Calculated properties

r2SCAN+rVV10 run on ScTi3Sb4 (P-3m1) finished: density = 6.17 g/cm³
r2SCAN+U run on grattarolaite (Fe3O3(PO4)) (R3m, No. 160) finished: density = 4.03 g/cm³, energy above competing phases = 6 meV/atom; vs experiment: density = 4.06 g/cm³ (single crystal, 298 K, X-ray diffraction)